First-principles data

[HSE06] YAg₄Zn₂ (I4/mmm): mean density of states in a window of roughly ±0.4 eV centred on EF = 0.384 states/eV per atom, frequency of the highest optical mode at Γ in the computed cell = 196.2 cm⁻¹
[LDA] ScIn₂Al (I4̄m2): volume = 20.1 Å³ per atom
[PBEsol] Rb₂PdS₂ (Immm): volume = 25.6 Å³ per atom
[r²SCAN] ZrPt₂ (Immm): mean density of states in a window of roughly ±0.2 eV centred on EF = 0.502 states/eV per atom, Fermi-surface average of vF = 4.125 10⁵ m/s
[MACE-MPA-0 (machine-learned potential)] ordered Mg₀.₇₅Zn₀.₂₅O (Cmmm): volume = 9.8 Å³ per atom
[PBEsol+U+SOC] BaGd₂O₃ (C2/m): magnetic moment = 0.00 μB/atom
[SG4] Pb₃SnS₄ (R3̄m), 8 GPa (remark: without LO-TO splitting): highest Γ-point phonon frequency = 263 cm⁻¹
[Stillinger-Weber (force field)] 15R-ZnS (R3m), under biaxial strain of +3% in the (0001) plane: E_strain = 10.56 meV per atom, ⟨σ∥⟩ (tension positive) = 3.064 GPa
[revTPSS] SnB₂TiO₆ (R3̄): computed min. direct gap = 2.019 eV
[r²SCAN] KScS₂ (R3̄m): lowest optical phonon frequency at Γ (imaginary shown as negative) = 119.5 cm⁻¹, average lattice thermal conductivity at 300 K = 6.308 W/mK, κL (⊥ c, 300 K) = 7.312 W/mK, κL,c(300 K) = 4.299 W/mK, isotopically pure lattice thermal conductivity κ_pure at 300 K, averaged over x, y and z = 6.376 W/mK
[HSE06] SrLa₂AlN (P4/mmm) (remark: without LO-TO splitting): highest Γ-point phonon frequency = 310 cm⁻¹
[HSE06] ZrCoGe2Si2 (R3m): computed E_gap = 0.00 eV
[PET-OMat-S (machine-learned potential)] BeOsPb (I4mm): ΔHf = 0.37 eV/atom
[PET-OMat-S+D3(BJ) (machine-learned potential)] Mg2Cd2SSe3 (P3m1) (remark: without LO-TO splitting): highest Γ-point phonon frequency = 357 cm⁻¹
[LDA] chalcopyrite AgAlS₂: ΔHf = -0.84 eV/atom
[vdW-DF3-opt1] In₂BiSbS₂ (Cm), uniaxially strained by -1% along [010]: volume = 28.7 Å³ per atom
[HSE06] Y₄Au₃Cd (P4/mmm): computed E_gap = 0.00 eV
[HSE06] Cu₂GaBTeSe₃ (P1): volume = 20.7 Å³ per atom
[GW (G₀W₀@HSE06)] chalcopyrite ZnSnAs₂, under biaxial strain of +0.5% in the (001) plane: computed min. direct gap = 0.714 eV; vs observed: unstrained ZnSnAs2 (chalcopyrite, I-42d): band gap = 0.73 eV (at Γ)
[BLYP] SrCaAlTaO₆ (F4̄3m) (remark: doubtful: it includes the strain energy of another functional's geometry): ΔH_mix relative to Sr₂AlTaO₆ (Fm3̄m) and Ca₂AlTaO₆ (Fm3̄m) = 3.184 meV per atom
[MACE-MPA-0 (machine-learned potential)] PbSe2 (I4/mcm), at 0.5 GPa: lowest optical phonon frequency at Γ (imaginary shown as negative) = -33.94 cm⁻¹
[PBEsol] Ca2AgAuP2 (C2/m): volume = 20.2 Å³ per atom
[SevenNet-l3i5 (machine-learned potential)] NaAgCdSiO4 (I-4) (remark: without LO-TO splitting): highest Γ-point phonon frequency = 823 cm⁻¹
[EV93] Pb₅SnS₂Te₄ (Pm), under biaxial strain of -2.4% in the (100) plane: computed E_gap = 0.65 eV